Calculated properties

Q: What does r2SCAN with HSE06 band edges give for the Co_Ti defect in rhombohedral barium metatitanate?
A: The no-phonon line energy for hole trapping by the defect in charge state -2 is 2.08 eV, the lattice reorganization energy λ (h⁺ capture, initial q = -2) is 0.72 eV, the mean phonon energy of the q → q + 1 hole-capture transition with q = -2 is 64 meV, the lower bound on the HR factor for hole capture at charge -2 is 11.2, the ΔE_b (classical, nonradiative hole capture, q = -2) is 0.64 eV and the vertical emission energy for radiative hole capture by the -2 state is 1.36 eV.

Task: estimate the r2SCAN+SOC result for hole carriers in orthorhombic hafnium diphosphide (Pnma, #62) (remark: The undoped crystal's own electrons and holes change the coefficient by 10 μV/K or more up to 10²¹ per cm³ at 300 K, up to 10²¹ at 600 K and up to 10²¹ at 900 K, and the second set's often at heavier doping and lower temperature too. Those values, of which some even have their sign reversed, hang on the overlap, and on giving electrons and holes the same relaxation time. r2SCAN can close a real gap. HSE06 gives these bands no gap).
Answer: maximum PF/τ at 900 K 0.46 ×10¹⁰ W/(m K² s)

Task: estimate the r2SCAN+rVV10 result for Au-197 Moessbauer spectrometry of rhombohedral AuBa4Sb2 (R-3m, #166).
Answer: Au quadrupole splitting -0.23 mm/s, EFG tensor eigenvalue V_zz for Au -2.21 ×10²¹ V/m² and η_Q(Au) 0.00

Task: estimate the r2SCAN+rVV10 result for triclinic C28H20Br2HgN8O2 (P-1, #2).
Answer: EFG tensor eigenvalue V_zz for Hg -22.5 ×10²¹ V/m², η_Q(Hg) 0.49, modulus of the mercury nuclear quadrupole coupling e²Qq/h 210 MHz, highest pure quadrupole resonance frequency of mercury 109 MHz and η_Q(O) 0.10

Q: What does r2SCAN give for LaRhP (I41md)?
A: The rms vibrational amplitude of lanthanum along a single axis at T = 0 K is 0.037 Å, the rms vibrational amplitude of rhodium along a single axis at T = 0 K is 0.040 Å and the rms vibrational amplitude of phosphorus along a single axis at T = 0 K is 0.050 Å.

Q: What does r2SCAN give for orthorhombic Ir2MgLa3 (Ibam, #72)?
A: The modulus of the iridium nuclear quadrupole coupling e²Qq/h is 430 MHz and the highest pure quadrupole resonance frequency of iridium is 237 MHz.

Task: estimate the HSE06 result for I-42d ZnGeP2(101) on I-42d CuAlS2(101), fit 2 (remark: this method missed its lab check).
Answer: VBO (ZnGeP2 − CuAlS2) 0.79 eV and CBO (ZnGeP2 − CuAlS2) -0.47 eV

Q: What does r2SCAN+SOC give for monoclinic FeV10 (C2/m, #12)?
A: The m_orb(Fe) for M ∥ [1 0 0.23] is 0.031 μ_B and the Fe orbital moment for magnetization along the b axis is 0.030 μ_B.